Computed values

compound, case, functional, highest harmonic vibrational frequency [cm^-1]
[Ca(SO4)(OH)(H2O)5]⁻(aq), "distorted pentagonal bipyramidal, singlet, ligand bound by 1 sulfuryl O; ligand, in any protonation state: sulfate", B3LYP-D4/C-PCM with no outer waters, 3845
water-solvated [ReO3(C2HO4)(H2O)2] complex, "distorted octahedral, singlet, ligand bound by 1 carboxyl O, protonated at carboxyl O; ligand, in any protonation state: oxalate", B3LYP-D4/C-PCM with no outer waters, 3785
[Fe(C4H5NO4)(H2O)3]⁺ in aqueous solution, "distorted octahedral, sextet, ligand bound by 1 amine N and 2 carboxyl O; ligand, in any protonation state: iminodiacetate", B3LYP-D4/C-PCM with no outer waters, 3811
[Ga(C5H7NO4)(H2O)3]⁺ in aqueous solution, "octahedral, singlet, ligand bound by 1 amine N and 2 carboxyl O; ligand, in any protonation state: L-glutamate", B3LYP-D4/C-PCM with no outer waters, 3794
aqueous [Co(C2HO4)(H2O)5]²⁺ ion, "octahedral, singlet, ligand bound by 1 carboxyl O, protonated at carboxyl O; ligand, in any protonation state: oxalate", B3LYP-D4/C-PCM with no outer waters, 3760
triply charged cation [Cu(NH3)5(H2O)]³⁺ in water, "octahedral, triplet", B3LYP-D4/C-PCM with no outer waters, 3795
[Co(C9H6NO)(H2O)4]⁺ in aqueous solution, "octahedral, quartet, ligand bound by 1 phenolic O and 1 ring N; ligand, in any protonation state: 8-hydroxyquinolinate", B3LYP-D4/C-PCM with no outer waters, 3831
water-solvated [Pt(SO4)(OH)2(H2O)3] complex, "octahedral, singlet, ligand bound by 1 sulfuryl O; ligand, in any protonation state: sulfate", B3LYP-D4/C-PCM with no outer waters, 3749